First-principles data

Calculations on cubic Rb2PoCl6 (Fm-3m, no. 225) with LDA yield a volume per atom of 27.6 Å^3/atom.